Simulation summary

At the GGA-PBE level, Sr2ZrSnO6 [P4/mmm] (remark: doubtful: it includes the strain energy of another functional's geometry) shows a formation energy of -2.7 eV per atom.